(121) LaCrO3 surface (Pnma, #62), outermost layer 4 O, subsurface O; r2SCAN+U; filled surface-state level above Ev 0.22 eV; energy of the lowest unoccupied surface state below the CBM 0.51 eV; direction-averaged surface stress (tensile positive) 1.1 N/m